Simulation summary

Within DFT-PBEsol, CsCl-type TiRu is found to have a phonon-limited resistivity along the most conductive direction at 300 K of 5.04 μΩ-cm, a ratio of the largest to the smallest principal resistivity of 1.00, a ρ_ph(77 K) from Ziman's resistivity formula of 0.45 μΩ-cm, a phonon-limited TCR at 300 K of 0.40 % per K, a Drude relaxation time at 300 K of 39.4 fs and an unscreened plasma energy ħω_p calculated with the PBEsol functional of 4.96 eV. Within DFT-PBEsol, YBe2Al2 (I4/mmm) is found to have a phonon-limited resistivity along the most conductive direction at 300 K of 8.08 μΩ-cm, a ratio of the largest to the smallest principal resistivity of 2.04, a ρ_ph(77 K) from Ziman's resistivity formula of 0.76 μΩ-cm, a phonon-limited TCR at 300 K of 0.444 % per K, a Drude relaxation time at 300 K of 21.1 fs and an unscreened plasma energy ħω_p calculated with the PBEsol functional of 4.89 eV.